Computed values

compound & space group & system & theory & remark & result \\
\hline
AcMg6Zn4 & No. 187 & (10-10) face & r2SCAN meta-GGA & on the Ac side of (10−10), C next to Ac, H to Ac and Zn & barrier to splitting adsorbed CH4 in r2SCAN 0.98 eV; barrier to splitting gaseous CH4 in r2SCAN 0.817 eV; transition-state energy for splitting CH4 in r2SCAN 0.82 eV \\
Ca2Ni6P3 & No. 189 & (10-10) face & r2SCAN meta-GGA & on (10−10), C next to Ca, H to Ni & barrier to splitting adsorbed CH4 in r2SCAN 1.34 eV; barrier to splitting gaseous CH4 in r2SCAN 1.111 eV; energy of CH4's fragments side by side in r2SCAN 1.07 eV; transition-state energy for splitting CH4 in r2SCAN 1.11 eV \\
B1 zirconium monocarbide & - & (100) face & r2SCAN meta-GGA & on (100), C next to Zr, H to C and Zr & barrier to splitting adsorbed CH4 in r2SCAN 1.24 eV; barrier to splitting gaseous CH4 in r2SCAN 1.129 eV; transition-state energy for splitting CH4 in r2SCAN 1.13 eV \\
NdTh2N3 & No. 70 & (010) face & r2SCAN meta-GGA & on (010), C next to Nd and Th, H to N, Nd and Th & barrier to splitting adsorbed CH4 in r2SCAN 0.95 eV; barrier to splitting gaseous CH4 in r2SCAN 0.828 eV; transition-state energy for splitting CH4 in r2SCAN 0.83 eV \\
MgZn3O4 & Cm & (010) surface & r2SCAN meta-GGA & on (010), C next to Mg, H to O & barrier to splitting adsorbed CH4 in r2SCAN 1.24 eV; barrier to splitting gaseous CH4 in r2SCAN 0.923 eV; energy of CH4's fragments side by side in r2SCAN 0.79 eV; transition-state energy for splitting CH4 in r2SCAN 0.92 eV \\
Cu2CdGeTe3Se & No. 8 & (010) face & r2SCAN meta-GGA & on (010), next to Cu & barrier to splitting adsorbed CH4 in r2SCAN 1.68 eV; barrier to splitting gaseous CH4 in r2SCAN 1.552 eV; transition-state energy for splitting CH4 in r2SCAN 1.55 eV \\
Eu2VO4 & No. 139 & (100) face & r2SCAN meta-GGA & on (100), C next to V, H to O and V & barrier to splitting adsorbed CH4 in r2SCAN 0.98 eV; barrier to splitting gaseous CH4 in r2SCAN 0.781 eV; transition-state energy for splitting CH4 in r2SCAN 0.78 eV \\
Y12Ni6Cd & Im-3 & (110) surface & r2SCAN meta-GGA & on (110), C next to Y, H to Ni and Y & barrier to splitting adsorbed CH4 in r2SCAN 0.79 eV; barrier to splitting gaseous CH4 in r2SCAN 0.595 eV; energy of CH4's fragments side by side in r2SCAN -1.18 eV; transition-state energy for splitting CH4 in r2SCAN 0.60 eV \\
Dy2Ni3Si5 & No. 72 & (101) face & r2SCAN meta-GGA & on (101), next to Ni & barrier to splitting adsorbed CH4 in r2SCAN 1.07 eV; barrier to splitting gaseous CH4 in r2SCAN 0.826 eV; transition-state energy for splitting CH4 in r2SCAN 0.83 eV \\
VOs & No. 221 & (110) face & r2SCAN meta-GGA & on (110), C next to V, H to Os and V & barrier to splitting adsorbed CH4 in r2SCAN 0.58 eV; barrier to splitting gaseous CH4 in r2SCAN 0.417 eV; energy of CH4's fragments side by side in r2SCAN -0.30 eV; transition-state energy for splitting CH4 in r2SCAN 0.42 eV \\
MgTi4N5 & No. 71 & (010) face & r2SCAN meta-GGA & on (010), C next to Ti, H to N and Ti & barrier to splitting adsorbed CH4 in r2SCAN 1.26 eV; barrier to splitting gaseous CH4 in r2SCAN 1.17 eV; transition-state energy for splitting CH4 in r2SCAN 1.17 eV \\
ordered Hf0.8Zr0.2C & No. 87 & (310) face & r2SCAN meta-GGA & on (310), C next to Hf, H to C and Hf & barrier to splitting adsorbed CH4 in r2SCAN 1.24 eV; barrier to splitting gaseous CH4 in r2SCAN 1.115 eV; transition-state energy for splitting CH4 in r2SCAN 1.11 eV \\